At the r2SCAN level, Li2Ga2SeTe3 (C2) shows a cell volume per atom of 28 Å3/atom.